DFT results

When a vanadium-for-molybdenum substitution (site 2 of 2) in δ3-MoN (1/16 substitution) is calculated with PET-OMAD-S (machine-learned potential), the energy of substitution is -1.26 eV.

When Pd substituting for Cu in WMoCuAl5 (P4/mmm) (1 in 4) is calculated with GGA-PBE, the energy of substitution is 0.12 eV.

When Ge substituting for As in TaAs (I41md) (1 in 18) is calculated with MACE-MPA-0+D3(BJ) (machine-learned potential), the energy of substitution is 0.66 eV.

We ran optB88-vdW on a tantalum-for-molybdenum substitution (next to 2 Mo, 2 S, 3 Se and 1 Te) in a sheet of Mo2Se2TeS (1/12 substitution) (remark: doubtful: it includes the strain energy of another functional's geometry) and found that its energy of substitution is -0.75 eV.

When a cobalt-for-ruthenium substitution in marcasite-type RuAs2 (1/8 substitution) is calculated with PET-OMat-S+D3(BJ) (machine-learned potential), the energy of substitution is 0.34 eV.

When a silicon-for-aluminum substitution (site 1 of 2) in orthorhombic InB2AlP4 (Amm2, No. 38) (1/4 substitution) is calculated with r²SCAN+rVV10, the energy of substitution is 1.51 eV.

When As substituting for Si (site 3 of 3) in Ti3Ta2Si3 (Ama2) (1 in 12) is calculated with r²SCAN, the energy of substitution is 0.01 eV.

When a zinc-for-gallium substitution in β-GaTe (1/16 substitution) is calculated with LDA (remark: doubtful), the energy of substitution is 0.39 eV.

When a niobium-for-tungsten substitution (next to 6 S) in hexagonal WSSe (P-6m2, No. 187) (1/8 substitution) is calculated with optB88-vdW (remark: doubtful: it includes the strain energy of another functional's geometry), the energy of substitution is -0.96 eV.

We ran GGA-PBE on a germanium-for-aluminum substitution in cubic AgCuNiAl (F-43m, No. 216) (1/8 substitution) and found that its energy of substitution is 0.91 eV.

We ran SevenNet-l3i5 (machine-learned potential) on O substituting for Cl (site 1 of 3) in Na3Ag2Cl5 (C2/m) (1 in 15) and found that its energy of substitution is 2.47 eV.

When a sulfur-for-phosphorus substitution in rhombohedral CdSnPSb (R3m, No. 160) (1/7 substitution) is calculated with PET-OMat-S (machine-learned potential), the energy of substitution is -0.78 eV.

When a tellurium-for-sulfur substitution (site 1 of 5) in monoclinic Cd4Hg2S5Se (Cm, No. 8) (1/15 substitution) is calculated with r²SCAN (remark: doubtful: it includes the strain energy of another functional's geometry), the energy of substitution is 0.60 eV.

When Al substituting for Mg in MgAg6Zn (P4/mmm) (1 in 4) is calculated with GGA-PBEsol, the energy of substitution is 0.25 eV.

We ran GGA-PBEsol on a silicon-for-gallium substitution in trigonal SrGaAl2As (P3m1, No. 156) (1/6 substitution) and found that its energy of substitution is -0.30 eV.

We ran GGA-PBE on a germanium-for-aluminum substitution (next to 9 Al and 3 Ti) in rhombohedral TiMoAl10 (R-3, No. 148) (1/40 substitution) and found that its energy of substitution is 0.24 eV.